Calculated properties

Compound	Space group	Case	Functional	Result
Heusler Co2GaTi	-	(110) face	r2SCAN meta-GGA	H2O adsorption energy (r2SCAN) -0.87 eV; NH3 adsorption energy (r2SCAN) -1.14 eV; ΔEad(H2O) − ΔEad(NH3) from DFT with r²SCAN 0.27 eV
MoAlB MAB phase	Cmcm	(010) surface	r2SCAN meta-GGA	H2O adsorption energy (r2SCAN) -0.78 eV; NH3 adsorption energy (r2SCAN) -1.16 eV; ΔEad(H2O) − ΔEad(NH3) from DFT with r²SCAN 0.375 eV
chalcopyrite MgSiAs2	I-42d	-	r2SCAN meta-GGA	H2O adsorption energy (r2SCAN) -1.37 eV
orthorhombic Cu6Th	Pnma	(011) face	r2SCAN meta-GGA	H2O adsorption energy (r2SCAN) -0.96 eV; NH3 adsorption energy (r2SCAN) -1.09 eV; ΔEad(H2O) − ΔEad(NH3) from DFT with r²SCAN 0.125 eV